{"formula": "YV2Si2", "sg": "I4/mmm", "xc": "r²SCAN", "imaginary part of the interband dielectric function at 3 eV": 13, "imaginary part of the interband dielectric function at 5 eV": 8.1}